Computed values

When silver scandium tin oxide (AgScSnO4) (I-4, No. 82) is calculated with HSE06, the average volume per atom is 18.3 Å³/atom.

When platinum nickel silicide (PtNiSi2) (Pmn21, No. 31) is calculated with PBEsol, the formation energy from the elements is -0.65 eV/atom.

We ran BLYP on Ba2NF (R-3m, No. 166) and found that its average volume per atom is 24.4 Å³/atom.

We ran CAM-B3LYP on indium gallium aluminum arsenide (In2GaAlAs4) (R3m, No. 160) and found that its average volume per atom is 25.5 Å³/atom.